Cs2TaBr6(1 1 0) (Fm-3m), film thickness 3.8 Å by DFT (r2SCAN) -> surface energy γ 0.13 J/m^2
PtNi4CuAl4(0 1 0) (Amm2), film thickness 7.6 Å by hybrid DFT (HSE06) (remark: doubtful: it includes the strain energy of another functional's geometry) -> surface energy γ 1.85 J/m^2
hcp Ba (P63/mmc), (0001) surface, 14.2 Å film by hybrid DFT (HSE06) (remark: doubtful: it includes the strain energy of another functional's geometry) -> surface energy γ 0.31 J/m^2
MgBeSe2(0 1 0) (Cm), film thickness 9.6 Å by HISS (remark: doubtful: it includes the strain energy of another functional's geometry) -> surface energy γ 0.44 J/m^2
CaCoSi(1 0 0) (P4/nmm), film thickness 9.7 Å by DFT (PBEsol) -> surface energy γ 1.41 J/m^2
Mg2SiO4 (Fddd), (010) surface, 4.7 Å film by optB88-vdW (remark: doubtful: it includes the strain energy of another functional's geometry) -> surface energy γ 0.92 J/m^2
Sc6RhAs2 (P-62m), (10-10) surface, 6.3 Å film by TM (remark: doubtful: it includes the strain energy of another functional's geometry) -> surface energy γ 1.22 J/m^2
ordered Mg0.75Zn0.25Au(1 1 0) (P4/mmm), film thickness 4.6 Å by hybrid DFT (HSE06) (remark: doubtful: it includes the strain energy of another functional's geometry) -> surface energy γ 0.84 J/m^2